[AMSET without the carriers' screening of phonons (r²SCAN's bands fitted to HSE06's, with spin-orbit coupling)] NaCdSb in Pnma, temperature: 900, bands: hse06, carriers: holes, doping: 19: Seebeck coefficient calculated with AMSET at 900 K and a hole concentration of 10¹⁹ cm⁻³ = 244 μV/K, peak thermoelectric power factor (PF) for holes calculated with AMSET at 900 K = 14.1 μW/(cm K²), p-type PF_max (AMSET, best axis, 900 K) = 15.3 μW/(cm K²), AMSET peak σS² along the most favorable axis divided by σS² along the least favorable axis at equal p-type doping and 900 K = 1.3, peak p-type ZT at 900 K with an assumed lattice thermal conductivity = 0.76
[r2SCAN] C14 HfOs₂: volumetric mass density = 18.74 g/cm3, decomposition energy (negative if stable) = 87 meV per atom, cohesive energy = 7.96 eV atom⁻¹, DOS(EF) = 0.85 per eV per atom
[r2SCAN] ordered BeSe₀.₅S₀.₅ in P4̄m2, (112) facet: specific surface energy = 0.6 J/m^2
[r2SCAN] GaAlSi₂As₂ in P3m1: shear modulus = 52 GPa, elastic modulus (E) = 129 GPa
[Boltzmann transport at a constant relaxation time (r²SCAN's bands fitted to HSE06's, with spin-orbit coupling)] pyrite-type RuS2 in Pa-3, temperature: 600, bands: hse06, doping: 21: peak thermoelectric power factor (PF) for holes at 600 K with a constant relaxation time of 10 fs = 87.0 μW/(cm K²), best-axis power factor S²σ at optimal hole doping at 600 K for a relaxation time of 10 fs = 87.0 μW/(cm K²), thermoelectric power factor (PF) anisotropy ratio, best/worst axis, with hole doping optimised for the best axis (T = 600 K) = 1.0
[r2SCAN] CuAl4 in I4/m: ΔHf = 0.0 eV atom⁻¹
[r2SCAN] rock-salt ScSe: resistivity ρ at 300 K = 56 uOhm cm
[r2SCAN] BaIr₂P₂ in I4/mmm, (001) facet: vacuum work function = 1.6 eV
[DD-r²SCANH with spin-orbit coupling] Cu₅Ga₂Al₃O₁₀ in R3̄m: excess of the smallest direct bandgap over the fundamental bandgap at the DD-r2SCANH level = 0.97 eV
[r2SCAN] HfTa₇Ge₈As₇Se in P4mm: shear modulus = 99 GPa, elastic modulus (E) = 244 GPa
[r²SCAN+U] CoRh2O4 in Fd-3m: shear modulus = 61 GPa, elastic modulus (E) = 167 GPa
[r2SCAN] V₇O₁₂ in R3̄: volumetric mass density = 5.00 g/cm3, decomposition energy (negative if stable) = 35 meV per atom, cohesive energy = 6.14 eV atom⁻¹, DOS(EF) = 0.25 per eV per atom
[HSE06] NaAg3Zn2Si2Se8 in P-4: theoretical E_gap = 2.3 eV
[r2SCAN] Zr₅Al₂B₈ in P6̄m2: net magnetic moment μ = 0.0 μB per atom
[HSE06] (SF₃)(BF₄) in P2₁3: theoretical E_gap = 8.1 eV
[r²SCAN+rVV10] SnAs in C2/m, temperature: 300: lattice thermal conductivity along the c axis at 300 K (BTE, r2SCAN) = 4.85 W m-1 K-1
[r²SCAN+rVV10] stibnite Sb2S3 in Pnma: ΔHf = -0.3 eV atom⁻¹; vs measured: formation enthalpy = -141.8 kJ/mol (298 K)
[r2SCAN] Co₄Mn₁₉Se₁₄ in P4̄m2: shear modulus = 22 GPa, elastic modulus (E) = 58 GPa
[LDA] Sr2BeAl in R3m: shear modulus = 9 GPa, elastic modulus (E) = 25 GPa
[r²SCAN with the coupling to phonons] Mg₅B₆O₂ in R3̄m, spin-orbit: if heavy: Sommerfeld coefficient γ (r2SCAN, SOC-corrected where applicable) = 6.79 mJ/(mol K²)
[r2SCAN] ZnMn3O7 in P63 (remark: the magnetic order is undecided): net magnetic moment μ = 0.8 μB per atom
[r²SCAN+rVV10] Ac₂PbSe in R3̄m: ΔHf = -1.5 eV atom⁻¹
[HSEsol] MnGeO4 in Pmn21: cell volume per atom = 9 Å^3/atom
[perturbation theory (r²SCAN)] LaScTe₃ in Pnma, temperature: 600, bands: hse06, carriers: electrons, doping: 19: electronic dielectric constant supplied to AMSET = 10.9
[r2SCAN] InPF₆ in R3̄: ΔHf = -2.6 eV atom⁻¹
[r²SCAN+U] LiTlFe₄O₈ in F4̄3m: bulk modulus K = 146 GPa
[r2SCAN] K2Ge2O3 in I213, (301) surface (remark: may be polar): specific surface energy = 0.6 J/m^2
[Boltzmann equation in PET-OMat, on a structure that the potential relaxed and DFT didn't] LuMoO3 in R3c, temperature: 300: proportion of lattice thermal conductivity due to interband phonon tunnelling at 300 K (Boltzmann transport, machine-learned interatomic potential) = 1.00 %, MLIP-BTE ratio of four-phonon to total scattering for heat-conducting modes at T = 300 K = 4.0 %, MFP below which phonons contribute 50% of κ_lat at 300 K (ML potential, BTE) = 158.3 nm, κph(300 K) along a from Boltzmann transport with a machine-learned force field = 17.21 W m-1 K-1, lattice contribution to the thermal conductivity along b at 300 K (Boltzmann transport, ML interatomic potential) = 17.21 W m-1 K-1, c-axis κ_lat at 300 K from Boltzmann transport with a machine-learned force field = 18.25 W m-1 K-1
[HSE06] LiZnGaO3 in C222: net magnetic moment μ = 0.0 μB per atom
[Boltzmann equation in PET-MAD, on a structure that the potential relaxed and DFT didn't] BaLaY3Ge3O13 in P63, temperature: 300: orientationally averaged κph at T = 300 K from the BTE with MLIP force constants = 1.03 W m-1 K-1, largest eigenvalue of the κl tensor at 300 K (MLIP + BTE) = 1.23 W m-1 K-1, smallest eigenvalue of κ_lat (ML potential, phonon BTE, T = 300 K) = 0.93 W m-1 K-1, max-to-min anisotropy ratio of the phonon thermal conductivity at 300 K from BTE calculations with a machine-learned force field = 1.32, MLIP-BTE average κ_lat at 300 K with no isotope scattering = 1.03 W m-1 K-1, mean relative phonon linewidth at 300 K (BTE, machine-learning potential) = 3.77 %
[r²SCAN+rVV10] CsInO₂ in I4̄2d: shear modulus = 18 GPa, elastic modulus (E) = 49 GPa
[r2SCAN] Li₂HfTiIr₂GeSi in P4̄m2: shear modulus = 88 GPa, elastic modulus (E) = 226 GPa